First-principles data

formula  space group  system  theory  remark  result
α-quartz SiO2  P3221  Ga on Si's site next to Sn on Si's site, charge 0, spin 1/2, about C1 symmetry  PBEsol on HSE06 geometries  -  total spin-up minus spin-down population of the Ga atoms -0.01 electrons; total spin-up minus spin-down population of the O atoms 1.02 electrons; total spin-up minus spin-down population of the Si atoms 0.00 electrons; total spin-up minus spin-down population of the Sn atoms -0.01 electrons
HfSiO4  I41/amd, #141  oxygen-site nitrogen, net spin 1 μB at charge +4 and 2 μB at charge +3  HISS  it has rearranged away from the named sites; the same atoms are lower as another defect; one charge is never the lowest (negative U); the spin is unsure  generalised configuration coordinate offset ΔQ between the +4 and +3 charge states 10.21 amu^½ Å; largest shift in atomic position between the relaxed +4 and +3 charge states 1.23 Å
V_N near the interfaces of SiO2 on polar-terminated Al0.25Ga0.75N  -  5.9 Å into the Al0.25Ga0.75N from interface 2, the N face, (000-1), of Al0.25Ga0.75N against SiO2, total charge +2, reaction: H in the N vacancy → the vacancy + H on a nearby anion  HISS  one path at one site in one model; the products have a lower arrangement; not checked against measurements  reverse energy barrier 0.92 eV; reaction energy ΔE_r (E_FS − E_IS) 1.74 eV
4H-SiC  -  silicon-on-carbon antisite defect neighboring an oxygen interstitial defect, on the quasi-cubic site of C, net spin 0 μB at charge +2 and 1 μB at charge +1, in a metastable form at charge +2  HISS  one charge is never the lowest (negative U); other motions may carry the capture; the carrier moves to other atoms on the way, and a lower barrier may exist; such barriers missed their lab check, and real ones can be far lower  Marcus electron-capture barrier, q = +2 0.06 eV
β-Si3N4(0001) with 6.0 NH2/nm² and 6.0 NH/nm²  -  band of the rock of CH3 bonded to N (mixed with the antisymmetric N-C stretch of CH3 bonded to N; the 4th highest in wavenumber of 4 such; one mode per cell) at the reacting site after the step N-H* + SiMe2(NMe2)2 → N-SiMe2(NMe2)* + HNMe2, 1.5 nm² cell  r2SCAN+rVV10  the product may have lower forms  assigned motion's contribution to the vibrational band 78 %
wurtzite AlN  -  aluminum-site germanium neighboring aluminum-site hafnium, charge 0, atom: N with 3 Al at 1.80 to 2.00 Å and 1 Hf at 2.00 Å, 2.0 Å from the defect  r2SCAN ΔSCF  such values missed their lab check  N 1s core-level shift (CLS) referenced to the ideal bulk crystal -1.44 eV; initial-state component of the nitrogen 1s XPS chemical shift, referenced to the defect-free host -1.20 eV; final-state contribution to the N 1s core-level shift relative to the perfect crystal -0.24 eV
aqueous oxidation of the Ge-Ge bond of GeH3-GeH3 (a cluster model of germanium) by peracetic acid with HF  -  3 further explicit waters, etchant at 1 mol/L, its parts already together, one-step oxidation  ωB97M-V/C-PCM//B3LYP-D4  this method missed its lab check  reactant-complex free energy at 25 °C, referenced to the free reactants 35.1 kJ mol⁻¹; relative free energy of the product complex (PC) at 25 °C, with the sum of the isolated reactants set to zero -330.7 kJ mol⁻¹
amorphous InGaO_x (In/Ga = 1/1)  -  O atom (bonded to 1 In and 2 Ga at 1.84 to 2.10 Å), defect-free, quenched sample 7  LAK on r2SCAN geometries  such values missed their lab check; a learned potential made the glass  ¹⁷O quadrupole coupling C_Q (eQV_zz/h) 4.40 MHz
initially clean InP(110) after adsorption of 4.1 Br atoms per nm²  -  reaction Br(g) → Br(surface), 1.47 nm² cell  r2SCAN+rVV10  this method missed its lab check on metals; a rebuilt layer, which a real surface needn't reach  mean energy of reaction for building up this coverage from zero -2.98 eV
the reaction MoO2(acac)2* → MoO(acac)2* + O* on Mo(321) precovered with 5.4 CH3 per nm²  -  1.67 nm² cell, acac: acetylacetonate  harmonic transition-state theory on rev-vdW-DF2  this method missed its lab check on clean surfaces' barriers; the layer rearranges into a higher form than its reference, and a lower one may exist; the barrier may be far too high, as the path may not begin at the reactant's lowest pose; the search may have missed a lower arrangement of the layer; may be too fast, as any rise to the separated fragments isn't counted  log10 k_f(200 °C) in s⁻¹ -3.6; log10 k_f(300 °C) in s⁻¹ -0.5; log10 k_f(400 °C) in s⁻¹ 1.6
a-InGaZnO (In:Ga:Zn = 1:1:4)  -  O atom (neighbours Zn at 1.94 Å (which has 4 O), Ga at 1.99 Å (4 O), Zn at 2.09 Å (4 O), In at 2.16 Å (5 O); 2.35 Å from the defect) at an O vacancy holding one H (charge +1; as H on metal; the missing O was bonded to 2 Ga and 2 Zn; nearest metals Ga at 1.8 Å, Ga at 1.9 Å, Zn at 2.5 Å, Zn at 2.7 Å and Zn at 3.3 Å)  r²SCAN  such values missed their lab check; a learned potential made the glass; includes a lasting rearrangement of the glass  ¹⁷O quadrupole coupling C_Q (eQV_zz/h) 2.31 MHz; quadrupolar asymmetry 0.72
zinc blende GaAs  F-43m, #216  arsenic-on-gallium antisite defect neighboring gallium-site boron, charge +1, spin 1/2, about Cs symmetry, nucleus: As with 1 B at 2.13 Å, 2 Ga at 2.51 Å and 1 As at 2.65 Å, with the most spin  r2SCAN on HSE06 geometries  the isotropic part lacks core polarization; in a test radical the isotropic part was over 25% off the all-electron value  A_iso(⁷⁵As) 292 MHz; b(⁷⁵As) (anisotropic hf term, A∥ = a + 2b) 94.2 MHz
2H-MoS2  P63/mmc  C on S's site, net spin 0 μB at charge 0 and 1 μB at charge -1  r²SCAN  such barriers missed their lab check, and real ones can be far lower  Marcus electron-capture barrier, q = 0 0.78 eV; classical hole trapping barrier from configuration-coordinate potential energy curves, defect charge -1 before capture 0.64 eV; Marcus barrier for hole capture in charge state -1 0.25 eV
rhombohedral BaTiO3  -  titanium-site niobium  r2SCAN with HSE06 band edges + a polaron self-interaction correction  such peaks were too low in GaN; this method missed its lab check on levels  vertical emission energy for radiative hole capture by the 0 state 3.03 eV
Si on Hf's site near the interface of Hf0.5Zr0.5O2/SiO2 on Si(001)  -  0.8 Å into the amorphous SiO2 from interface 2, the first interface of SiO2 with Hf0.5Zr0.5O2, at a site bonded to 5 O, Fermi level at the VBM of Si, against Si and hcp Hf  r²SCAN  one site in one model; includes a wider rearrangement of the stack; not converged with the cell's size; not checked against measurements  formation energy (q = 0) 2.59 eV
bilayer with ZrS2 below and SnSSe above, AbC AcB stacking, SnSSe layered Se-Sn-S from the bottom  -  sites lettered from the bottom, anions in capitals, strained to a common lattice  rev-vdW-DF2  not checked against measurements; sensitive to the choice of valence shells  van der Waals gap (distance between facing atomic planes) 2.991 Å